orthorhombic Ba1 Cl4 Mn1 (Cmc21) by r2SCAN+U+rVV10 -> density 3.50 g/cm^3, energy relative to the most stable decomposition products 24 meV atom⁻¹
orthorhombic Ba3 Cu2 F4 S2 (Cmmm) by HSE06 -> theoretical Eg^dir 2.38 eV
P2NBr7 (C2) by HSE06 -> theoretical Eg^dir 2.45 eV
orthorhombic Ba1 Pt1 (Pnma) by r²SCAN -> density 9.35 g/cm^3, energy relative to the most stable decomposition products 57 meV atom⁻¹, crystal binding energy relative to isolated atoms 4.70 eV per atom, D(EF) 0.06 per eV per atom
vacancy-ordered double perovskite rubidium hexabromotitanate(IV) by PBE -> density 3.69 g/cm^3, crystal binding energy relative to isolated atoms 3.18 eV per atom
Ca2PbIrO6 (R3) by r²SCAN -> formation energy per atom -1.93 eV per atom
orthorhombic Cl5 Mn1 Na4 (Cmcm) by r2SCAN+U+rVV10 -> formation energy per atom -1.82 eV per atom
orthorhombic Ni1 Rh2 Th3 (Cmcm) by r²SCAN -> density 11.68 g/cm^3, energy relative to the most stable decomposition products 11 meV atom⁻¹, crystal binding energy relative to isolated atoms 6.34 eV per atom, D(EF) 0.60 per eV per atom
Cu2CdGeS4 (I-42m) by HSEsol -> net magnetization 0.00 Bohr magnetons per atom
ilmenite sodium bismuthate(V) (R-3) by an optimally tuned hybrid (PBE-based) -> tuned short-range Hartree–Fock exchange fraction 19.4 %, spread of the Wannier function used for tuning 0.91 Å²
trigonal Cl1 F1 Mn3 (P3m1) by r²SCAN -> theoretical band-gap energy 0.00 eV
orthorhombic Cd1 F2 Mn1 O1 (I212121) by r²SCAN -> density 5.59 g/cm^3, energy relative to the most stable decomposition products 85 meV atom⁻¹, crystal binding energy relative to isolated atoms 3.98 eV per atom
trigonal Th2CH3 (P-3m1) by r²SCAN -> net magnetization 0.00 Bohr magnetons per atom
MnCrO3(OH) (Pc) by r2SCAN+U -> mean atomic volume 8.4 Å³/atom
KGaH2 (Cmcm) by r²SCAN -> density 2.56 g/cm^3, energy relative to the most stable decomposition products -49 meV atom⁻¹, crystal binding energy relative to isolated atoms 2.40 eV per atom
orthorhombic lanthanum trifluoride (Pmmn) by HSE06 -> theoretical band-gap energy 9.18 eV; vs observed: LaF3 (P-3c1): band gap = 9.7 eV